Simulation summary

Within LDA, orthorhombic Ca<sub>3</sub>GeS (Pnma, orthorhombic) is found to have a ΔH<sub>f</sub> of -1.25 eV/atom. monoclinic AlN<sub>5</sub>Sc<sub>3</sub>Y (Cm, monoclinic) was studied in PBE, where its ΔH<sub>f</sub> equals -1.68 eV/atom. monoclinic C<sub>6</sub>Ta<sub>5</sub>Ti (C2/m, monoclinic) was studied in PET-MAD-S 1.6 (machine-learned potential), where its ΔH<sub>f</sub> equals -0.81 eV/atom. ScZnInC2 (P-4m2) was studied in PBEsol (remark: doubtful: it includes the strain energy of another functional's geometry), where its ΔH<sub>f</sub> equals 0.52 eV/atom. Within r2SCAN, monoclinic Ca<sub>3</sub>Mg<sub>3</sub>N<sub>4</sub> (P2/m, monoclinic) is found to have a ΔH<sub>f</sub> of -0.82 eV/atom. Within PBE, tetragonal bismuth nickelate (P4mm, tetragonal) is found to have a ΔH<sub>f</sub> of -0.90 eV/atom. Within r2SCAN, trigonal Ge<sub>2</sub>SbScTe<sub>5</sub> (P3m1, trigonal) (remark: doubtful: it includes the strain energy of another functional's geometry) is found to have a ΔH<sub>f</sub> of -0.42 eV/atom. hexagonal C<sub>3</sub>Hf<sub>2</sub>Mo (P6<sub>3</sub>mc, hexagonal) was studied in PET-OMat-S (machine-learned potential), where its ΔH<sub>f</sub> equals -0.14 eV/atom. Within PET-OMAD-S (machine-learned potential), Mg4SSeTe2 (Imm2) is found to have a ΔH<sub>f</sub> of -1.04 eV/atom. Within r2SCAN, rhombohedral Cr<sub>3</sub>Mo<sub>3</sub>Pb<sub>2</sub> (R32, rhombohedral) (remark: doubtful) is found to have a ΔH<sub>f</sub> of 0.51 eV/atom. Within PBEsol, monoclinic GeO<sub>16</sub>SiZr<sub>6</sub> (C2, monoclinic) (remark: doubtful: it includes the strain energy of another functional's geometry) is found to have a ΔH<sub>f</sub> of -3.28 eV/atom. Within PBEsol, Ni3Ag3Sn2 (Amm2) is found to have a ΔH<sub>f</sub> of 0.02 eV/atom.